DFT-PBEsol run on AuAgK4 (I422) finished: formation energy = 0.0 eV per atom
HSE06+D3 run on NaScTe2O6 (R3) finished: formation energy = -1.8 eV per atom
r2SCAN+rVV10 run on Mg2TlSbO6 (R3) finished: formation energy = -2.0 eV per atom
DFT (r2SCAN) run on thortveitite (Sc2Si2O7) (C2/m) finished: formation energy = -3.4 eV per atom
r2SCAN+U run on Ca2AgNi2V2O8(AsO4) (P21/c) finished: formation energy = -2.1 eV per atom
DFT (r2SCAN) run on Hf2Ba2Si3O12 (P2_13) finished: formation energy = -3.4 eV per atom
DFT (r2SCAN) run on Ca3B7C13 (Pmm2) finished: formation energy = -0.2 eV per atom
DFT (r2SCAN) run on Al6Au2Pt (Immm) finished: formation energy = -0.7 eV per atom
r2SCAN+rVV10 run on CdCa2Sb2 (Pm) finished: formation energy = -0.9 eV per atom
DFT (r2SCAN) run on Cu3TaPo4 (Pc) finished: formation energy = 0.2 eV per atom
DFT (r2SCAN) run on SnLi2Se2Cl2 (R-3m) finished: formation energy = -1.3 eV per atom
DFT (r2SCAN) run on Co4Mn2NbTa (P4/mmm) finished: formation energy = -0.3 eV per atom
DFT (r2SCAN) run on Re2MoB6 (Cmcm) finished: formation energy = -0.4 eV per atom
DFT (r2SCAN) run on LaRhPdSn2 (P21/m) finished: formation energy = -0.8 eV per atom
r2SCAN+rVV10 run on Ag2GeTe3 (Cc) finished: formation energy = -0.1 eV per atom
DFT (r2SCAN) run on WB6C6N6 (R-3) finished: formation energy = -0.5 eV per atom